Relaxed structures from a DFT study of these cases:
- an N vacancy with added O near the interface of Si3N4 on Si(001)
- an N vacancy near the interface of Si3N4 on Si(001)

They can include metastable forms and reference structures, such as a clean host or a free molecule. Learned potentials proposed many of the starting structures, and made any amorphous part.

A periodic cell (H18N71OSi163, charge +1), relaxed in HSE06:
253
Lattice="11.5491 0 0 0 11.5491 0 0.5542 0.4135 28.1478" pbc="T T T"
N 6.859 3.539 0.026
Si 6.556 8.951 0.035
N 11.404 5.011 0.097
N 6.539 10.639 0.107
H 0.095 5.98 0.262
N 4.04 3.95 0.464
N 4.15 0.221 0.565
Si 9.707 0.455 0.8
Si 9.922 4.551 0.98
Si 9.715 8.474 0.958
Si 2.485 3.47 1.144
Si 5.642 3.808 1.213
Si 2.543 11.524 1.234
Si 2.816 7.73 1.341
Si 5.637 11.416 1.407
Si 5.209 7.835 1.551
Si 9.96 2.366 2.217
Si 2.124 5.666 2.343
Si 9.769 6.392 2.366
Si 5.886 5.812 2.51
Si 9.63 10.206 2.477
Si 5.985 1.921 2.572
Si 2.165 9.645 2.579
Si 2.264 1.81 2.7
Si 5.714 9.683 2.927
Si 8.029 2.163 3.722
Si 0.181 6.059 3.696
Si 0.196 2.152 3.785
Si 7.875 6.056 3.769
Si 0.097 9.888 3.764
Si 3.964 5.777 3.884
Si 7.823 9.853 3.949
Si 4.141 1.935 4.054
Si 3.839 9.743 4.221
Si 0.175 4.113 5.106
Si 7.925 4.083 5.112
Si 0.163 7.93 5.136
Si 0.159 0.228 5.191
Si 7.889 0.275 5.223
Si 7.849 7.891 5.237
Si 4.041 3.933 5.299
Si 3.945 7.704 5.313
Si 4 0.129 5.494
Si 9.822 4.063 6.513
Si 9.805 7.864 6.548
Si 9.803 0.184 6.597
Si 2.055 4.037 6.559
Si 6.015 4.037 6.556
Si 5.925 7.843 6.594
Si 2.016 7.852 6.608
Si 2.005 0.208 6.686
Si 6.008 0.191 6.682
Si 9.804 2.155 7.912
Si 9.805 5.954 7.931
Si 9.799 9.772 7.946
Si 2.03 2.16 7.982
Si 5.971 2.153 7.975
Si 2.045 5.938 7.955
Si 5.961 5.937 7.954
Si 2.059 9.772 7.97
Si 5.965 9.76 7.969
Si 4 2.16 9.288
Si 7.902 2.155 9.312
Si 11.677 2.156 9.345
Si 11.701 5.939 9.334
Si 4.001 5.962 9.279
Si 7.88 5.953 9.307
Si 7.876 9.743 9.334
Si 11.707 9.749 9.347
Si 4.011 9.778 9.3
Si 4.007 0.19 10.588
Si 7.882 0.187 10.596
Si 11.704 0.18 10.62
Si 3.99 4.076 10.673
Si 7.872 4.071 10.709
Si 11.704 4.066 10.737
Si 7.863 7.823 10.734
Si 11.714 7.823 10.744
Si 4.006 7.851 10.693
Si 2.093 0.206 11.949
Si 5.94 0.225 11.914
Si 5.906 4.09 12.034
Si 9.787 11.675 11.961
Si 2.101 4.083 12.087
Si 9.786 4.077 12.087
Si 2.109 7.834 12.114
Si 5.909 7.833 12.095
Si 9.783 7.791 12.107
Si 2.131 2.106 13.341
Si 5.873 2.13 13.302
Si 9.795 2.063 13.26
Si 2.062 9.858 13.322
Si 5.968 9.875 13.272
Si 9.78 9.766 13.355
Si 2.126 5.933 13.591
Si 5.873 5.915 13.552
Si 9.79 5.923 13.59
Si 7.842 2.025 14.522
Si 11.715 2.025 14.585
Si 4.036 10.018 14.563
Si 7.847 9.751 14.683
Si 11.697 9.78 14.707
Si 4.014 2.188 14.773
Si 7.799 5.856 14.919
Si 11.75 5.928 14.979
Si 4.014 5.925 15.097
Si 7.835 11.736 15.932
Si 4.106 8.214 15.964
Si 11.636 11.727 16.01
Si 3.997 0.279 16.113
Si 7.861 3.744 16.072
Si 11.703 3.793 16.088
Si 7.759 7.878 16.148
Si 11.83 7.98 16.238
Si 3.974 3.805 16.542
H 9.613 9.812 17.131
Si 9.682 0.677 17.276
Si 9.787 3.143 17.277
Si 9.735 8.319 17.297
Si 2.345 8.673 17.386
Si 6.001 11.702 17.382
Si 1.984 11.783 17.389
Si 5.888 8.536 17.454
Si 6.146 3.224 17.619
Si 1.796 3.305 17.715
N 6.068 10.139 18.172
N 2.11 10.241 18.249
N 1.632 1.641 18.473
N 6.213 1.561 18.484
N 2.762 7.415 18.537
N 5.63 7.392 18.74
N 9.794 3.979 18.877
N 6.638 4.313 18.949
N 1.331 4.522 18.931
H 6.423 6.792 18.929
H 11.576 7.183 18.892
H 6.834 10.1 18.853
N 4.014 5.072 19.425
Si 4.165 6.825 19.396
N 11.141 9.881 19.435
Si 9.945 11.149 19.385
Si 1.352 7.324 19.53
Si 9.828 8.713 19.604
Si 8.229 4.072 19.67
Si 11.327 4.241 19.75
Si 1.253 10.142 19.778
Si 0.79 1.365 20.031
N 8.764 10.08 20.112
N 10.685 0.862 20.215
Si 6.454 1.666 20.198
Si 5.383 4.344 20.16
Si 2.456 4.885 20.254
H 10.073 1.641 20.419
N 1.645 8.723 20.535
N 7.775 2.647 20.636
N 0.509 2.923 20.648
O 5.133 2.723 20.711
N 1.743 6.323 20.813
N 1.606 11.534 20.79
H 4.018 10.267 20.858
N 9.299 7.766 20.98
H 6.159 8.735 20.982
N 8.386 5.057 21.084
N 4.155 7.143 21.174
N 10.944 5.059 21.259
N 5.962 0.608 21.484
Si 2.58 7.713 21.521
Si 8.373 9.23 21.593
N 5.767 5.047 21.665
H 6.567 5.666 21.655
Si 9.602 6.161 21.684
N 6.641 9.262 21.708
N 3.114 4.349 21.782
N 4.006 10.417 21.867
Si 11.251 3.483 22.033
Si 8.314 3.603 22.004
Si 4.886 1.768 22.216
Si 4.28 5.692 22.206
Si 2.654 11.471 22.209
N 3.189 1.593 22.31
Si 5.705 10.578 22.292
N 9.783 2.766 22.358
H 11.598 8.738 22.468
Si 2.503 3.116 22.827
H 11.026 11.577 22.797
N 11.311 7.951 23.036
N 2.417 8.086 23.102
N 0.826 3.044 23.204
N 8.98 9.545 23.22
N 9.284 6.422 23.412
N 8.01 3.811 23.703
N 8.23 0.947 23.849
N 5.454 2.045 23.816
Si 9.825 8.087 23.823
N 2.104 10.856 23.784
N 10.896 11.537 23.805
Si 9.12 2.412 23.896
N 4.224 5.938 23.904
Si 1.114 7.432 23.927
N 6.059 10.836 23.989
N 1.375 5.789 24.086
H 4.436 7.935 24.226
Si 9.239 11.081 24.178
Si 2.67 9.26 24.302
N 3.089 3.523 24.36
Si 6.609 0.88 24.455
H 0.617 5.278 24.53
Si 8.399 5.33 24.484
Si 2.835 5.2 24.748
N 4.308 8.841 24.662
Si 11.997 2.752 24.835
Si 0.804 11.552 24.765
N 7.043 6.292 24.883
Si 5.493 5.643 25.019
N 10.292 2.529 25.056
Si 4.463 2.799 25.083
N 1.405 8.451 25.305
Si 5.568 9.77 25.281
N 1.306 1.493 25.521
N 10.1 8.411 25.539
N 5.231 4.144 25.788
N 8.802 10.839 25.844
N 11.957 4.093 25.892
N 9.122 4.891 26.009
N 11.896 10.726 26.135
N 6.578 1.011 26.183
Si 10.316 3.732 26.248
Si 11.663 9.052 26.249
N 3.93 1.72 26.304
N 6.982 8.841 26.265
Si 8.818 9.228 26.347
Si 6.77 7.077 26.439
N 2.817 5.338 26.482
N 4.751 10.577 26.506
N 5.191 6.522 26.555
Si 2.311 1.716 26.94
Si 5.042 0.625 27.001
H 4.051 10.03 26.985
Si 8.003 11.936 27.034
Si 4.441 5.069 27.073
Si 1.422 4.571 27.16
H 10.264 3.243 27.625
Si 8.584 5.087 27.68
N 7.793 6.588 27.68
Si 11.993 11.083 27.819
N 9.036 1.324 27.896
N 2.073 3.182 27.929
N 11.595 9.26 28.009
N 2.033 11.887 27.99
H 7.754 2.986 28.124
H 8.381 7.32 28.067
H 2.993 8.329 28.057
N 8.837 9.005 28.051

A periodic cell (H18N71OSi163, net moment 1 μB), relaxed in HSE06:
253
Lattice="11.5491 0 0 0 11.5491 0 0.5542 0.4135 28.1478" pbc="T T T"
N 6.87 3.534 0.04
Si 6.559 8.948 0.028
N 11.416 5.002 0.107
N 6.547 10.637 0.111
H 0.1 5.975 0.259
N 4.047 3.939 0.466
N 4.157 0.227 0.565
Si 9.71 0.454 0.796
Si 9.931 4.547 0.985
Si 9.72 8.475 0.96
Si 2.493 3.461 1.143
Si 5.646 3.803 1.217
Si 2.551 11.522 1.231
Si 2.821 7.725 1.346
Si 5.642 11.414 1.404
Si 5.215 7.836 1.552
Si 9.963 2.362 2.22
Si 2.131 5.66 2.347
Si 9.777 6.391 2.37
Si 5.888 5.81 2.512
Si 9.634 10.206 2.481
Si 5.989 1.916 2.577
Si 2.171 9.644 2.581
Si 2.268 1.806 2.704
Si 5.716 9.682 2.928
Si 8.032 2.16 3.727
Si 0.187 6.056 3.701
Si 0.199 2.147 3.788
Si 7.879 6.053 3.771
Si 0.102 9.885 3.768
Si 3.968 5.774 3.889
Si 7.826 9.851 3.952
Si 4.144 1.931 4.058
Si 3.843 9.741 4.224
Si 0.178 4.109 5.111
Si 7.926 4.08 5.117
Si 0.167 7.927 5.142
Si 0.162 0.225 5.196
Si 7.891 0.271 5.228
Si 7.851 7.889 5.241
Si 4.044 3.929 5.303
Si 3.947 7.703 5.318
Si 4.002 0.126 5.5
Si 9.823 4.059 6.519
Si 9.805 0.181 6.604
Si 2.058 4.033 6.564
Si 6.016 4.033 6.562
Si 2.018 7.85 6.615
Si 5.927 7.841 6.6
Si 9.806 7.861 6.553
Si 2.007 0.205 6.692
Si 6.01 0.187 6.689
Si 9.804 2.152 7.919
Si 9.805 5.951 7.937
Si 5.971 2.15 7.983
Si 2.031 2.156 7.99
Si 2.046 5.934 7.961
Si 5.961 5.934 7.961
Si 2.059 9.77 7.979
Si 5.965 9.757 7.978
Si 9.799 9.769 7.954
Si 4.001 2.157 9.298
Si 7.902 2.152 9.321
Si 7.879 5.95 9.315
Si 11.702 5.935 9.339
Si 4 5.959 9.288
Si 7.877 9.74 9.344
Si 4.011 9.776 9.31
Si 11.677 2.153 9.353
Si 11.707 9.747 9.356
Si 4.006 0.188 10.599
Si 7.881 0.185 10.606
Si 11.703 0.178 10.63
Si 3.988 4.072 10.684
Si 7.871 4.068 10.718
Si 11.703 4.064 10.745
Si 4.004 7.847 10.703
Si 7.861 7.819 10.744
Si 11.714 7.819 10.75
Si 5.939 0.224 11.927
Si 2.091 0.207 11.96
Si 5.904 4.087 12.047
Si 9.785 11.675 11.973
Si 2.098 4.081 12.098
Si 9.785 4.074 12.097
Si 2.106 7.831 12.124
Si 5.907 7.828 12.105
Si 9.783 7.784 12.114
Si 5.869 2.128 13.317
Si 9.789 2.062 13.275
Si 2.06 9.857 13.332
Si 5.967 9.871 13.282
Si 2.127 2.105 13.357
Si 9.783 9.76 13.359
Si 2.124 5.93 13.602
Si 5.87 5.912 13.565
Si 9.787 5.919 13.601
Si 7.837 2.027 14.541
Si 11.709 2.025 14.601
Si 4.034 10.021 14.572
Si 7.852 9.741 14.687
Si 11.695 9.779 14.717
Si 4.009 2.196 14.79
Si 7.797 5.845 14.931
Si 11.747 5.923 14.992
Si 4.008 5.919 15.113
Si 7.832 11.724 15.932
Si 4.109 8.215 15.967
Si 11.623 11.725 16.025
Si 3.996 0.282 16.122
Si 7.835 3.742 16.097
Si 11.692 3.789 16.109
Si 7.766 7.87 16.155
Si 11.832 7.979 16.247
Si 3.979 3.807 16.572
H 9.609 9.801 17.143
Si 9.666 0.673 17.294
Si 9.768 3.148 17.297
Si 9.741 8.309 17.314
Si 2.354 8.673 17.396
Si 6.004 11.71 17.388
Si 1.977 11.782 17.396
Si 5.892 8.527 17.462
Si 6.139 3.207 17.671
Si 1.791 3.304 17.732
N 6.063 10.132 18.168
N 2.105 10.241 18.251
N 1.616 1.636 18.476
N 6.226 1.566 18.469
N 2.771 7.414 18.54
N 5.638 7.361 18.727
H 6.377 6.67 18.804
N 9.78 3.983 18.892
N 1.325 4.518 18.946
H 11.583 7.196 18.887
H 6.812 10.099 18.868
N 6.628 4.327 18.963
Si 4.174 6.803 19.404
N 11.132 9.892 19.443
Si 9.9 11.148 19.409
N 4.019 5.06 19.453
Si 1.357 7.331 19.53
Si 9.848 8.696 19.625
Si 8.204 4.081 19.695
Si 11.319 4.235 19.762
Si 1.245 10.148 19.785
Si 0.779 1.355 20.041
Si 6.904 1.273 20.122
N 8.766 10.03 20.124
N 10.669 0.855 20.227
Si 5.381 4.269 20.208
Si 2.458 4.889 20.269
H 10.07 1.641 20.443
N 1.647 8.729 20.536
N 7.74 2.686 20.67
N 0.496 2.912 20.652
O 5.017 2.776 20.77
N 1.739 6.333 20.812
N 1.603 11.534 20.799
H 4.019 10.247 20.872
N 9.321 7.749 21.002
H 6.145 8.693 21.032
N 8.389 5.066 21.106
N 4.157 7.148 21.177
N 10.952 5.052 21.275
N 6.007 0.585 21.498
Si 2.583 7.717 21.52
H 6.531 5.727 21.63
Si 8.367 9.202 21.604
N 5.773 5.061 21.684
Si 9.611 6.148 21.7
N 6.638 9.238 21.737
N 3.069 4.386 21.822
N 4.009 10.409 21.878
Si 11.252 3.474 22.043
Si 8.299 3.611 22.021
Si 4.933 1.804 22.115
Si 4.277 5.689 22.21
Si 2.674 11.486 22.212
N 3.212 1.587 22.319
Si 5.713 10.585 22.295
N 9.779 2.772 22.374
H 11.604 8.738 22.474
Si 2.517 3.1 22.826
H 11.027 11.573 22.803
N 11.32 7.957 23.051
N 2.421 8.084 23.106
N 0.832 3.025 23.208
N 8.981 9.535 23.232
N 9.3 6.416 23.432
N 8.014 3.811 23.728
N 5.463 2.047 23.785
Si 9.832 8.083 23.831
N 2.108 10.855 23.789
N 10.897 11.529 23.811
N 8.236 0.943 23.861
Si 9.121 2.411 23.907
N 4.226 5.942 23.914
Si 1.121 7.431 23.935
N 6.063 10.828 24.001
N 1.373 5.79 24.106
H 4.434 7.929 24.242
Si 9.238 11.076 24.18
Si 2.675 9.262 24.299
Si 6.598 0.886 24.435
N 3.089 3.517 24.368
H 0.614 5.281 24.545
Si 8.408 5.328 24.497
Si 2.84 5.192 24.746
N 4.307 8.836 24.68
Si 12.002 2.746 24.837
Si 0.81 11.546 24.765
N 7.051 6.29 24.897
Si 5.499 5.637 25.018
N 10.296 2.522 25.068
Si 4.479 2.788 25.053
N 1.415 8.452 25.314
Si 5.569 9.771 25.283
N 1.307 1.486 25.529
N 10.108 8.404 25.552
N 5.239 4.134 25.783
N 11.963 4.083 25.901
N 8.81 10.833 25.853
N 9.133 4.89 26.025
N 11.899 10.723 26.139
N 6.582 1.009 26.178
N 3.939 1.718 26.296
Si 10.323 3.725 26.256
N 6.989 8.834 26.281
Si 11.67 9.049 26.251
Si 6.774 7.068 26.448
Si 8.826 9.224 26.352
N 2.824 5.328 26.487
N 4.765 10.571 26.523
N 5.199 6.51 26.566
Si 2.323 1.712 26.933
Si 5.049 0.627 26.994
H 4.046 10.034 26.985
Si 8.004 11.935 27.027
Si 4.449 5.052 27.068
Si 1.431 4.563 27.162
H 10.274 3.246 27.638
Si 8.592 5.084 27.69
N 7.794 6.583 27.698
Si 12.001 11.082 27.818
N 9.034 1.321 27.9
N 2.081 3.173 27.935
N 11.602 9.261 28.016
N 2.041 11.884 27.991
H 7.762 2.981 28.131
H 8.387 7.317 28.074
H 2.994 8.323 28.065
N 8.842 9.001 28.06

A periodic cell (H18N71OSi163, charge -1), relaxed in HSE06:
253
Lattice="11.5491 0 0 0 11.5491 0 0.5542 0.4135 28.1478" pbc="T T T"
N 6.878 3.516 0.048
Si 6.561 8.926 0.01
N 11.428 4.996 0.126
N 6.553 10.613 0.108
H 0.102 5.973 0.266
N 4.153 0.203 0.538
N 4.054 3.894 0.451
Si 9.704 0.448 0.788
Si 9.934 4.543 0.986
Si 9.728 8.468 0.957
Si 2.497 3.44 1.131
Si 5.644 3.781 1.213
Si 2.552 11.511 1.212
Si 2.821 7.716 1.339
Si 5.635 11.393 1.381
Si 5.214 7.826 1.543
Si 9.96 2.356 2.215
Si 2.134 5.649 2.338
Si 9.779 6.387 2.371
Si 5.882 5.799 2.503
Si 9.633 10.202 2.477
Si 5.984 1.895 2.568
Si 2.167 9.639 2.57
Si 2.268 1.792 2.696
Si 5.708 9.674 2.919
Si 8.026 2.155 3.72
Si 0.191 6.051 3.697
Si 0.198 2.142 3.781
Si 7.873 6.051 3.763
Si 0.1 9.885 3.762
Si 3.965 5.774 3.885
Si 7.818 9.851 3.942
Si 4.141 1.927 4.052
Si 3.836 9.741 4.216
Si 0.174 4.106 5.105
Si 7.918 4.079 5.108
Si 0.163 7.928 5.135
Si 0.157 0.225 5.194
Si 7.884 0.269 5.223
Si 7.841 7.89 5.232
Si 4.038 3.928 5.296
Si 3.94 7.706 5.313
Si 3.994 0.126 5.496
Si 9.816 4.064 6.511
Si 9.798 7.868 6.543
Si 9.798 0.185 6.599
Si 2.053 4.036 6.559
Si 6.009 4.039 6.556
Si 5.919 7.849 6.594
Si 2.011 7.857 6.611
Si 2.001 0.212 6.692
Si 6.002 0.193 6.685
Si 9.794 2.159 7.914
Si 9.794 5.96 7.928
Si 9.789 9.775 7.95
Si 2.025 2.166 7.991
Si 5.962 2.158 7.978
Si 2.036 5.94 7.953
Si 5.949 5.942 7.953
Si 2.05 9.778 7.977
Si 5.955 9.765 7.976
Si 3.996 2.173 9.3
Si 7.891 2.166 9.317
Si 11.666 2.166 9.349
Si 11.691 5.947 9.33
Si 3.988 5.973 9.28
Si 7.867 5.964 9.306
Si 4 9.79 9.308
Si 7.866 9.753 9.342
Si 11.696 9.759 9.353
Si 3.997 0.203 10.599
Si 7.867 0.201 10.605
Si 11.691 0.193 10.627
Si 3.978 4.096 10.683
Si 7.854 4.087 10.712
Si 11.679 4.081 10.739
Si 7.848 7.832 10.74
Si 11.711 7.83 10.745
Si 3.992 7.86 10.698
Si 5.927 0.241 11.931
Si 2.078 0.227 11.958
Si 5.894 4.123 12.05
Si 9.772 11.702 11.97
Si 2.075 4.103 12.083
Si 9.761 4.098 12.097
Si 2.1 7.85 12.128
Si 5.89 7.847 12.103
Si 9.777 7.795 12.099
Si 2.09 2.134 13.343
Si 9.755 2.09 13.28
Si 5.833 2.16 13.305
Si 9.784 9.774 13.332
Si 2.064 9.882 13.335
Si 5.954 9.883 13.287
Si 2.111 5.94 13.598
Si 5.862 5.948 13.584
Si 9.769 5.945 13.604
Si 7.79 2.065 14.535
Si 11.678 2.07 14.604
Si 4.031 10.049 14.597
Si 7.863 9.748 14.661
Si 11.685 9.804 14.698
Si 3.965 2.238 14.769
Si 7.792 5.91 14.964
Si 11.733 5.94 14.986
Si 3.988 5.918 15.118
Si 7.821 11.727 15.878
Si 4.086 8.208 15.96
Si 11.593 11.753 15.998
Si 3.979 0.352 16.119
Si 7.803 3.788 16.089
Si 11.679 3.825 16.133
Si 7.817 7.949 16.217
Si 11.81 8 16.219
Si 3.964 3.797 16.599
Si 9.63 0.714 17.249
H 9.748 9.878 17.231
Si 9.728 3.201 17.286
Si 1.934 0.27 17.365
Si 9.81 8.384 17.407
Si 5.871 8.554 17.442
Si 2.309 8.689 17.367
Si 6.018 11.753 17.358
Si 6.154 3.196 17.694
Si 1.773 3.332 17.776
N 5.977 10.175 18.13
N 2.027 10.276 18.194
N 1.559 1.646 18.446
N 6.35 1.556 18.446
N 2.648 7.459 18.55
H 11.557 6.614 18.665
N 5.542 7.448 18.734
N 9.722 4.054 18.866
N 6.545 4.333 18.975
N 1.284 4.517 19.003
H 5.463 10.187 19.006
H 6.355 6.963 19.096
N 3.943 5.055 19.443
Si 4.107 6.798 19.396
Si 1.103 7.318 19.369
Si 9.182 11.592 19.486
Si 8.146 4.153 19.694
Si 10.13 8.654 19.734
Si 11.257 4.215 19.763
N 11.871 8.838 19.812
Si 1.577 10.07 19.877
Si 0.684 1.32 19.973
N 10.572 0.844 20.066
Si 7.197 1.239 20.08
Si 5.262 4.115 20.214
N 9.181 10.015 20.224
Si 2.38 5.028 20.286
N 7.741 2.765 20.629
N 11.949 2.861 20.635
O 4.859 2.605 20.684
N 2.821 9.251 20.651
N 1.701 6.584 20.762
H 3.652 9.805 20.843
N 1.515 11.542 20.802
H 10.28 1.342 20.914
H 6.276 8.821 20.858
N 9.354 7.71 21.007
N 8.353 5.099 21.139
N 4.235 7.032 21.194
N 10.941 5.044 21.278
N 6.39 0.63 21.461
Si 2.752 7.789 21.483
H 6.488 5.493 21.622
Si 8.475 9.176 21.59
N 6.743 9.297 21.623
N 5.707 4.851 21.711
Si 9.606 6.138 21.717
N 2.942 4.494 21.825
Si 4.818 1.46 21.986
Si 11.209 3.456 22.031
Si 8.277 3.603 22.01
N 4.278 11.177 21.97
Si 4.274 5.613 22.218
Si 5.908 10.7 22.237
Si 2.643 11.602 22.227
N 3.045 1.705 22.291
N 9.746 2.721 22.362
H 11.592 8.779 22.523
Si 2.449 3.174 22.805
H 11.047 11.436 22.814
N 11.334 7.965 23.063
N 2.427 8.109 23.067
N 0.774 3.104 23.223
N 9.002 9.503 23.254
N 9.331 6.399 23.459
N 5.379 1.894 23.731
N 8.019 3.808 23.728
N 2.084 10.856 23.77
N 10.886 11.512 23.814
N 8.252 0.944 23.908
Si 9.114 2.407 23.913
N 4.233 5.94 23.915
Si 1.153 7.438 23.91
Si 9.852 8.062 23.853
N 6.25 10.76 23.988
N 1.384 5.807 24.128
H 4.45 7.944 24.181
Si 9.224 11.061 24.193
N 3.065 3.531 24.35
Si 2.684 9.283 24.276
Si 6.596 0.865 24.421
H 0.611 5.302 24.543
Si 8.417 5.315 24.499
N 4.334 8.858 24.611
Si 11.991 2.764 24.835
Si 2.848 5.194 24.751
Si 0.801 11.543 24.758
N 7.056 6.272 24.889
Si 4.454 2.732 24.968
Si 5.509 5.598 25.001
N 10.29 2.525 25.076
Si 5.617 9.765 25.227
N 1.444 8.46 25.301
N 1.288 1.49 25.521
N 10.133 8.382 25.573
N 5.235 4.078 25.733
N 11.954 4.088 25.919
N 8.826 10.812 25.875
N 9.129 4.882 26.037
N 11.907 10.718 26.139
N 6.583 1.005 26.175
Si 11.694 9.041 26.244
N 3.92 1.71 26.278
Si 10.319 3.718 26.265
N 7.004 8.803 26.286
Si 6.777 7.038 26.442
Si 8.844 9.201 26.36
N 2.834 5.306 26.495
N 4.793 10.564 26.468
N 5.212 6.453 26.563
Si 2.316 1.708 26.916
H 4.047 10.026 26.882
Si 5.041 0.622 26.958
Si 4.463 4.987 27.04
Si 7.997 11.921 27.018
Si 1.435 4.558 27.166
H 10.268 3.239 27.649
Si 8.591 5.073 27.695
N 7.786 6.565 27.711
Si 12 11.076 27.813
N 9.018 1.312 27.907
N 2.073 3.161 27.939
N 11.614 9.255 28.018
N 2.034 11.882 27.986
H 7.768 2.962 28.13
H 8.389 7.302 28.065
H 2.992 8.313 28.059
N 8.848 8.976 28.069
